Simulation summary

CrY₂O₅ (Pnma)
functional: r2SCAN meta-GGA
shear modulus μ: 71 GPa
modulus of elasticity: 183 GPa

Dy5Mg24 (I-43m)
functional: r2SCAN meta-GGA
shear modulus μ: 23 GPa
modulus of elasticity: 59 GPa

CdSrO₂ (R3̄m)
functional: r2SCAN meta-GGA
shear modulus μ: 43 GPa
modulus of elasticity: 115 GPa

Sc2Al4C3O3 (P-6m2)
functional: r2SCAN+rVV10
shear modulus μ: 128 GPa
modulus of elasticity: 314 GPa

FeKS₂ (Pbca)
functional: r2SCAN meta-GGA
shear modulus μ: 15 GPa
modulus of elasticity: 37 GPa

Li2Cd3GeTe3Se2S (Cm)
functional: r2SCAN+rVV10
shear modulus μ: 12 GPa
modulus of elasticity: 31 GPa

ZnSi2CN2 (I-4m2)
functional: r2SCAN meta-GGA
shear modulus μ: 145 GPa
modulus of elasticity: 357 GPa

Ti4N5 (I4/m)
functional: r2SCAN meta-GGA
shear modulus μ: 169 GPa
modulus of elasticity: 409 GPa